According to DFT-r2SCAN, tetragonal Ir<sub>2</sub>NiMn (space group P4/mmm) has a Mn 3d orbital occupancy per atom of 5.6, a centroid of the occupied Mn 3d PDOS (E<sub>F</sub> = 0) of -3.01 eV, a Ni 3d orbital occupancy per atom of 8.7, a centroid of the occupied Ni 3d PDOS (E<sub>F</sub> = 0) of -2.14 eV, an Ir 5d orbital occupancy per atom of 8.0 and a centroid of the occupied Ir 5d PDOS (E<sub>F</sub> = 0) of -3.54 eV.

According to DFT-r2SCAN, monoclinic ZnPd<sub>6</sub>As<sub>2</sub> (space group C2/m) has a real part of the dielectric function at 633 nm of -8.3 and a dielectric loss factor ε″ at 633 nm wavelength of 16.

According to DFT-HSE06, orthorhombic Cr<sub>2</sub>MoSi<sub>6</sub> (space group C222) has a computed bandgap of 1.11 eV.

At the DFT-r2SCAN level, trigonal SnCo<sub>8</sub>Sc<sub>3</sub> (space group P3m1) shows a N(E<sub>F</sub>) with SOC of 0.75 per eV per atom.

According to DFT-r2SCAN, monoclinic Al<sub>2</sub>Au<sub>7</sub>Cu<sub>2</sub> (space group C2/m) has a Cu 3d orbital occupancy per atom of 9.8, a centroid of the occupied Cu 3d PDOS (E<sub>F</sub> = 0) of -2.84 eV, an Au 5d orbital occupancy per atom of 9.7, a centroid of the occupied Au 5d PDOS (E<sub>F</sub> = 0) of -4.86 eV, an Al 3p orbital occupancy per atom of 2.6 and a centroid of the occupied Al 3p PDOS (E<sub>F</sub> = 0) of -4.58 eV.

According to DFT-r2SCAN, CuGa (space group Pnma) has a plasma frequency ω<sub>p</sub> of 6.37 eV, a Fermi velocity v<sub>F</sub> (rms) of 9.99 ×10⁵ m/s, a product of resistivity and mean free path of 12.8 ×10⁻¹⁶ Ω m², a lowest plasma frequency ω<sub>p</sub> of 5.54 eV, a maximum plasma frequency of 7.07 eV and a best-axis ρλ of 11.0 ×10⁻¹⁶ Ω m².

According to DFT-r2SCAN, YPd2Sb (space group Fm-3m) has a NN Pd–Sb separation of 2.93 Å and a NN Y–Pd separation of 2.93 Å.

At the r2SCAN+SOC level, monoclinic AuCuRb<sub>2</sub>S<sub>2</sub> (space group C2/m) shows a spin-splitting energy ΔE (VB) of 0.00 meV, an α (VB spin splitting) of 0.00 eV Å, a conduction-electron spin splitting of 0.00 meV and a conduction-band spin-splitting coefficient α of 0.00 eV Å.